{"formula": "adsorbed rhenium cluster of 5 atoms on single-layer WS₂", "case": "most stable 3D or vertical isomer", "xc": "r²SCAN+rVV10", "smallest Re-Re separation within the cluster [Å]": 2.24, "nearest-neighbour distance to surface S [Å]": 2.25, "Σq_Bader over the cluster atoms [e]": 1.37, "net spin magnetization of the cluster by Hirshfeld partitioning [μ_B]": 0.7, "cluster/support interaction energy with the isolated cluster kept at its adsorbed geometry (positive for attraction) [eV]": 6.03}
{"formula": "Zr in place of one Al atom 4.0 Å below the Al-terminated Al3Ti(110) surface", "xc": "RPBE on rescaled rev-vdW-DF2 geometries", "remark": "the same calculation in rev-vdW-DF2 missed its lab check on pure metals", "substitution energy of Zr for Al relative to bulk Zr and bulk Al [eV]": 0.44}
{"formula": "interstitial O near the interface of amorphous ZrO2 on amorphous Al2O3", "case": "2.6 Å into the amorphous Al2O3 from interface 2, bonded to 2 Al + 1 O at charge +2, bonded to 3 Al at charge -2", "xc": "HISS", "remark": "one site in one model; the defect moves or rebonds away from this site; not converged with the cell's size; its depth differs with its charge; the same calculation in HSE06 missed its lab check", "effective Hubbard correlation energy U of the defect at charge -1 [eV]": -0.49}
{"formula": "amorphous phase of La₂Hf₂O₇", "case": "reaction La-O + H2O → La-OH + H-O of one molecule with one La-O bond, d(La–O) = 2.5 Å, bond selected for a low-lying product, attacked La 7-fold coordinated by O, leaving O bonded to 2 Hf and 1 La, angles 105°, 108° to the bond", "xc": "PBE0-D3(BJ) on r²SCAN+rVV10 geometries", "remark": "the same calculation in r2SCAN+rVV10 missed its lab check on reaction energies; a learned potential made the glass; other bonds change too; the search is unsure in glasses with a metal; the attacked bond doesn't fully break; the energy may include a settling of the glass", "reaction energy relative to the gas-phase molecule and the pristine glass (negative = exothermic) [eV]": -1.77}
{"formula": "hydroxylated α-Al2O3(0001), with 15.3 bridging OH per nm²", "case": "recoil ejection of Al from the surface, kick along the outward normal to the Al atom, which has 6 Al-O bonds to the surface and lies 1.76 Å below the highest atom, 1.37 nm² cell at 0 K", "xc": "r²SCAN molecular dynamics", "remark": "not checked against measurements; may be off, as the trajectory didn't conserve energy well; it passes close to another atom", "recoil threshold Eth, Al removed as Al(OH)₃ [eV]": 7.83}
{"formula": "silanol-terminated SiO₂ (α-cristobalite, (101) face) with 4.9 single ≡Si–OH sites per nm²", "case": "O atom (in C3H9O5Si; bonded to O and Si) of the adsorbed product of the step O-SiMe(OMe)2* + O3 → O-Si(OMe)2(OOOMe)* (earlier: SiMe(OMe)3 binds at O-H and loses OMe as MeOH), 0.61 nm⁻² coverage", "xc": "PBEsol ΔSCF on r²SCAN+rVV10 geometries", "remark": "its lab check passed, but had no case like this; the product may have lower forms; less sure, as electrons probably drifted into a level that the hole pulls down", "EB(O 1s) (adsorbate-free surface E_vac = 0, calibrated to one experimental line) [eV]": 538.36, "O 1s binding energy shift relative to the substrate peak [eV]": 0.42}
{"formula": "amorphous In-Ga-Zn oxide (In:Ga:Zn = 5:1:6)", "case": "O atom (bonded to 3 In and 1 Zn; 2.77 Å from the defect) at interstitial H (charge -1; as H on metal; nearest metals Zn at 1.6 Å, In at 2.0 Å, Zn at 2.4 Å, Zn at 2.6 Å and Zn at 3.2 Å)", "xc": "r²SCAN", "remark": "not checked against measurements; a learned potential made the glass; usually not the lowest form at this charge; includes a lasting rearrangement of the glass; without the cell's charged background, about 0.2 eV higher per unit of positive charge; with the core hole its sign may differ", "initial-state ΔBE(O 1s) vs. the O mean in the defect-free film [eV]": 0.17, "O 1s binding energy shift without final-state effects, relative to the same atom in the absence of the defect [eV]": -0.01}
{"formula": "IGZO (InGaZnO₄)", "sg": "P2/m", "case": "Li_Zn–Fᵢ complex, Ga and Zn ordered in rows, charge +1, spin 3/2, about C1 symmetry, nucleus: O with 1 Ga at 1.89 Å and 2 Zn at 2.00 to 2.02 Å, 5.77 Å from the atom with the most spin", "xc": "HSE", "oxygen-17 hyperfine interaction tensor eigenvalue closest to zero [MHz]": 6.14, "oxygen-17 hyperfine interaction tensor eigenvalue with the middle absolute value [MHz]": 6.21, "principal component of A(¹⁷O) with the largest absolute value [MHz]": -72.3, "core contribution to the ¹⁷O Fermi contact term [MHz]": 22.6}